We ran HSE06@PBE on In₂YAlN₄ in I-42m, No. 121 and found that its theoretical direct gap Eg,dir is 2.352 eV.

We ran hybrid DFT (HSE06) on YScSi₂O₇ in C2, No. 5 and found that its theoretical direct gap Eg,dir is 6.827 eV.